r2SCAN+rVV10 predicts that the band of the Ru-C stretch of CH bonded to two C and Ru (mixed with the skeletal bend at CH bonded to two C and Ru; one mode per cell) at the reacting site after the step C5H5* → C5H4* + H* (earlier: Cp is adsorbed alone) on clean Ru(0001) (1.0 nm² cell) (remark: the product may have lower forms) has a mean bond length ⟨r⟩ of the stretching bonds of 2.108 Å, an axial component of the bond's Cartesian interatomic force constant of 9.0 eV/Å² and a fraction of the band's vibrational character from the assigned motion of 52 %. rev-vdW-DF2 predicts that the band of the Si-O stretch of OH bonded to Si (mixed with the bend of OH bonded to Si; motion of the slab's own bonds; the lower in wavenumber of 2 such; one mode per cell) at the reacting site before the step O-MoOCl3* + H → O-MoOCl2* + HCl (earlier: MoOCl4 binds at O-H and loses Cl as HCl) on (101) surface of α-cristobalite SiO$_2$ with 4.9 Q³ silanols/nm² (1.6 nm² cell) has a mean bond length ⟨r⟩ of the stretching bonds of 1.645 Å.